| crystal | space group | case | functional | lattice thermal conductivity along the a axis within a single 100 nm grain [W/m-K] | lattice thermal conductivity κ$_{L}$ of an individual 100 nm crystallite along the b axis [W/m-K] | c-axis lattice thermal conductivity of a single 100 nm grain [W/m-K] |
|---|---|---|---|---|---|---|
| CaCr$_{2}$Se$_{4}$ | P2/m | at 300 kelvin | r2SCAN | 5.0 | 7.0 | 3.2 |
| BaV(PO$_{4}$)$_{2}$ | C2/m | at 300 kelvin | r2SCAN+U | 2.0 | 3.3 | 1.3 |